r2SCAN run on Zn at the Σ5 (210)[001] symmetric tilt grain boundary in fcc Cu, 1.17 solute atoms per nm² (remark: this method missed its lab check) finished: E_seg at the most stable site (reference: most stable site in bulk Cu, negative = bound) = -0.16 eV